3C-SiC (F-43m), substitutional Hf on the Si site, uncharged by r²SCAN + T-matrix (remark: not checked against measurements) => lowest resonance frequency in phonon scattering from the phase shifts, including broad resonances 3.6 THz